Calculations on interstitial O near the Al₂O₃/Al₀.₂₅Ga₀.₇₅N(0001) interface (3.8 Å into a-Al₂O₃ from interface 1, Ga-face Al₀.₂₅Ga₀.₇₅N(0001)/a-Al₂O₃, bonded to 2 Al + 1 O for q = 0, to 3 Al for q = -2) with TASK (remark: one site in one model; the same calculation in HSE06 missed its lab check) yield an effective correlation energy U (charge -1) of 0.00 eV.
With r²SCAN, we obtain for one impact of a neutral 25 eV Ar atom on H-terminated Si(111) (one H per surface Si atom) (vertical incidence, aimed 0.1 Å from the highest Si, line passing 0.10 Å from an H at z = +1.5 Å and 0.10 Å from an Si at z = 0 (z up from the top), slab 0 K) (remark: not checked against measurements; one trajectory, not a mean) a lasting energy change (of the relaxed slab and whatever left it, at rest, over the untouched slab and the free projectile) of 9.24 eV.
Calculations on the reaction La-O-H* + InMe3 → La-O-InMe2* + CH4 (next cycle's ligand exchange; following O-H* + LaCp3 → O-La(C5H5)2* + CpH and then O-La(C5H5)2* + H2O → O-La(C5H5)(OH)* + CpH and then O-La(C5H5)(OH)* + H2O → O-La(OH)2* + CpH; the grafted La is bonded to two O and two OH of the surface) on α-cristobalite SiO₂(101) surface with 4.9 single silanol groups/nm² (calculated in a cell of 1.63 square nanometers) with r²SCAN+rVV10 (remark: the reference surface relaxed to a lower form; the starting fragment isn't quite the equation's) yield a length of the new In-O bond in the product of 2.12 Å.
Calculations on BP (boron phosphide) in F-43m, cubic (under uniaxial tension along [100], all other stress components relaxed) with r²SCAN (remark: past the first instability in r2SCAN) yield a strain energy (at 30% tensile strain) of 910.6 meV/atom, a strain energy (at 32.5% tensile strain) of 1039.8 meV/atom, a strain energy (at 35% tensile strain) of 1170.3 meV/atom, a strain energy (at 37.5% tensile strain) of 1300.7 meV/atom and a strain energy (at 40% tensile strain) of 1428.7 meV/atom.
With HSE06 ΔSCF, we obtain for an O atom (bonded to 3 Si at 1.75 to 1.85 Å; 0.1 Å from the defect's centre; 0.3 Å into the amorphous Si4O5N2 from the interface) at an N vacancy (charge +1; 0.4 Å into the amorphous Si4O5N2 from the interface) in a stack of (001)Si/Si₄O₅N₂ structure (remark: atoms' shifts narrowly missed their lab check; one small model of the interface; atoms move off their sites) a core-level O 1s binding-energy shift (relative to the same atom without the defect) of 1.93 eV.
With r²SCAN+rVV10//rev-vdW-DF2, we obtain for Al(C2H5)2(hfac) adsorbed on Al/Cu-terminated η2-CuAl(001) (axes b < c < a) (hfac: hexafluoroacetylacetonate) (remark: the same calculation in rev-vdW-DF2 missed its lab check) an adsorption energy (negative if bound) of -3.13 eV and a formation energy (against Al(s), CH4(g), H2O(g), HF(g) and H2(g)) of 8.60 eV.
With PBEsol on rescaled r²SCAN geometries, we obtain for a substrate-free layer, 1.12 nm thick, parallel to the (100) plane of PdSi (palladium monosilicide) in Pnma, orthorhombic (16 atomic layers thick, terminated on each side by Si 0.97 Å above the next Pd plane before relaxation, current in the [001] direction at 300 K) (remark: not checked against measurements) a ballistic conductance per width of 5.26 G₀/nm, a ballistic conductance per cross-sectional area of 0.367 ×10¹⁵ S/m², a ratio to the bulk's ballistic conductance per area of 0.791 and a ratio to the bulk's conductivity (at the same constant relaxation time) of 0.416.
With LDA on r²SCAN+rVV10 geometries, we obtain for a freestanding (211)-oriented antipolar Pbca Hf₀.₅Zr₀.₅O₂ thin film with a thickness of 5 cation layers ((hkl) in the 10.0 × 5.2 × 5.1 Å cell setting, Hf/Zr ordered in alternate planes, in-plane ε_xx = ε_yy = +3%, no adsorbates) (remark: not checked against measurements) an energy of the equally strained crystal that it was cut from relative to the bulk monoclinic (P21/c) phase without strain of 134.1 meV per cation.
With HSE06, we obtain for Rh_In in cubic indium phosphide in F-43m, cubic (total magnetic moment 2 μB for q = 0 and 3 μB for q = -1) (remark: the spin is unsure) a transition level above valence band (0/-1) of 0.79 eV and a transition level below conduction band (0/-1) of 0.56 eV. When InP (F-43m) is measured, the defect level above the valence band is 0.73 eV (for Rh, single acceptor, substitutional on cation site, hole trap, approximate, deep level transient spectroscopy).
Calculations on an isolated Y adatom on the bare RuAl(110) surface with rev-vdW-DF2 yield a distance to the nearest Ru atom (at its lowest site) of 2.59 Å, a height above the clean surface's outermost atom (at its lowest site) of 2.10 Å, a Bader charge (at its lowest site) of 1.17 e and a magnitude of its Hirshfeld spin moment (at its lowest site) of 0.00 μB.
Calculations on an O atom (bonded to 2 Ga and 1 Zn at 1.85 to 1.96 Å) in amorphous Ga-Zn oxide (Ga:Zn = 1:1) (defect-free, quenched sample 8) with r²SCAN with semicore states (remark: such values missed their lab check; a learned potential made the glass) yield a quadrupole coupling C_Q of ¹⁷O of 5.13 MHz.
With rev-vdW-DF2, we obtain for the step NH₃* + I* -> NH₂* + HI* over Al-terminated D0₂₃ ZrAl₃(110) a N-H distance in the transition state (breaking bond) of 1.79 Å, a H-I distance in the transition state (forming bond) of 1.73 Å, a magnitude of the transition state's imaginary frequency (rigid slab) of 334 cm-1, a net Bader charge on the adsorbate in the transition state of -0.84 e and a zero-point correction to the forward barrier of -0.18 eV.
Calculations on Ag_Sn in rutile tin dioxide (total magnetic moment 0 μB for q = +1 and 1 μB for q = 0) with r²SCAN (remark: such barriers missed their lab check, and real ones can be far lower) yield a Marcus capture barrier (electron capture at charge +1) of 0.22 eV, a classical capture barrier from the configuration-coordinate curves (hole capture at charge 0) of 0.05 eV and a Marcus capture barrier (hole capture at charge 0) of 0.06 eV.
With optB88-vdW on rev-vdW-DF2 geometries, we obtain for an ordered monolayer of the thiol C6HF5S (R-SH → RS* + ½ H2, R = pentafluorophenyl) on bare Ir(111) (2.62 molecules per nm², 1 per cell) (remark: not checked against measurements; noisy by about 0.05 eV) a work function of the uncoated surface of 5.78 eV.
Calculations on an O vacancy near the interface of Al2O3 on As-terminated In0.5Ga0.5As(001) (5.2 Å into the amorphous Al2O3 from interface 1, the upper As-terminated (001) face of In0.5Ga0.5As against Al2O3, at a site bonded to 3 Al) with HSE06 (remark: one site in one model; shallow levels aren't counted; a lower structure may be missing) yield a stable charge across the gap of In0.5Ga0.5As of 2 e.
Calculations on an O vacancy with added NH near the interface of orthorhombic HfO2(100) on amorphous SiO2 (0.3 Å into the orthorhombic HfO2 from interface 1) with TASK (remark: one site in one model; a metastable level in HSE06; the same calculation in HSE06 missed its lab check) yield a transition level above valence band of orthorhombic HfO2 (+1/0) of 0.31 eV.